Simulation summary

* Y2NbVO8 in I-4m2, #119: PET-MAD-S 1.6 (machine-learned potential) G_Hill 47.70 GPa, Young's modulus E in the Hill approximation 127.7 GPa, highest Γ-point phonon frequency of the simulation cell 898.3 cm⁻¹, enthalpy of mixing ΔH_mix from the I41/amd end members YVO4 and YNbO4 0.693 meV per atom, Hill-averaged Poisson ratio 0.339, polycrystalline longitudinal sound velocity 6.619 km s⁻¹